Simulation summary

According to r2SCAN+rVV10 shifted to the HSE06 gap, monoclinic C<sub>11</sub>H<sub>10</sub>Br<sub>2</sub>N<sub>4</sub> (space group C2/c) has a refractive index along the b axis at 589 nm of 1.68, a refractive index at 20° from [001] at a wavelength of 589 nm of 1.87 and a RI at 589 nm (vibration direction 36° from a) of 2.08.